First-principles data

Within HSE06-D3(BJ)//r2SCAN+rVV10 with a ωB97M-V cluster correction, the reaction Cl* + H* → HCl(g) (recombinative desorption) at the two atoms of one dimer (Si-Cl and Si-H) on otherwise Cl-covered Si(001)-2×1 (2.36 nm² cell) (remark: r2SCAN+rVV10 missed its lab check on barriers; the saddle may be that of another motion) is found to have an activation energy of 2.58 eV, a reverse activation barrier measured from the adsorbed final state of 0.13 eV and a maximum uphill energy along the full pathway through desorption, from any state to any later one of 3.08 eV.
Within rev-vdW-DF2//r2SCAN+rVV10, the reaction CH3* + H* → CH4(g) (recombinative desorption) at an atom of a step's edge and the lower terrace's nearest (Si-CH3 and C-H) on H-covered 4H-SiC(0001̄) with bilayer steps, apart from the reacting sites (2.62 nm² simulation cell) (remark: r2SCAN+rVV10 missed its lab check on barriers; a state with two lone dangling bonds may have a lower, spin-polarized form) is found to have an activation energy of 3.09 eV, a reverse activation barrier measured from the adsorbed final state of 0.21 eV and a maximum uphill energy along the full pathway through desorption, from any state to any later one of 3.13 eV.
The reaction O-SiH2(NHtBu)* → O-SiH2(NH2)* + Me2C=CH2 (alkene elimination; following O-H* + SiH2(NHtBu)2 → O-SiH2(NHtBu)* + tBuNH2; the grafted Si is bonded to one O of the surface) on low-cristobalite SiO₂(101) with 4.9 single silanol groups per square nanometre (1.63 nm² simulation cell) was studied in HSE06-D3(BJ)//r2SCAN+rVV10 (remark: not checked against measurements), where its activation energy equals 2.07 eV and its reverse activation barrier measured from the adsorbed final state equals 1.46 eV.
Within ωB97M-V//r2SCAN+rVV10, the reaction Mo(CO)5* + H2 → Mo(CO)5(H2) (which leaves the surface) on amorphous Si3N4 with 4.3 NH2 and 4.3 NH per nm², carrying the product of Mo(CO)6 → Mo(CO)5* + CO (1.16 nm² periodic slab model) (remark: not checked against measurements; its edge-sharing tetrahedra may be unusually reactive; one patch of a glass that a learned potential made; the slab has a lower form) is found to have an E_a from the adsorbed state of 0.99 eV, a saddle-point energy relative to the isolated reactants of 0.88 eV, an adsorbed-product state energy with respect to the isolated reactants of 0.40 eV, a ΔE_rxn (separated reactants → separated products) of 1.07 eV and a desorption energy E_des of the gas-phase product of 0.67 eV.
The reaction O-H* + MoOF4 → O-MoF4(OH)* on TiN(111) ending in a complete oxygen layer at the would-be nitrogen sites, with every third O atom bonded to H (0.93 nm² periodic slab model) was studied in r2SCAN+rVV10 (remark: this method missed its lab check on barriers; crowded by its periodic images; the adsorbed molecule is an ion), where its E_a from the adsorbed state equals 0.41 eV.
Within rev-vdW-DF2 on r2SCAN+rVV10 geometries, the reaction Si-O + HCl → Si-Cl + H-O of one molecule with one Si-O bond in phosphosilicate glass with one P to eight Si (modelled as Si32P4O74) (at one 1.63 Å bond picked for a low product, with the attacked Si bonded to 4 O, and the leaving O to 2 Si at an angle of 137° to the bond) (remark: barely checked against measurements; the glass is a bond-switching model; probably about 0.2 eV too low, to judge by coupled cluster on molecules; the starting state may be no true minimum) is found to have a transition-state energy above the molecule's lowest state beside the bond of 2.57 eV.
Within PBE0-D3(BJ) on r2SCAN+rVV10 geometries, the reaction Si-N + H2O → Si-OH + H-N of one molecule with one Si-N bond in Hf₂Si₂O₅N₂ glass (for the bond that gave the lowest TS in the search) (remark: barely checked against measurements; a learned potential made the glass; probably about 0.2 eV too low, to judge by coupled cluster on molecules; the search is unsure in glasses with a metal) is found to have a transition-state energy above the molecule's lowest state beside the bond of 0.21 eV.
The etch step (*Ge)(*GeH)2GeH + HCl(g) → (*Ge)(*GeH)2GeCl + H2(g) (HCl replacing H) on H-Ge(110) surface with each top Ge atom singly terminated (lateral cell size: 1.36 nm²) was studied in RPBE//r2SCAN+rVV10 (remark: r2SCAN+rVV10 missed its lab check on barriers), where its energy barrier from the adsorbed reactants to the transition state equals 1.44 eV and its ΔE_TS vs. isolated reactants equals 1.47 eV.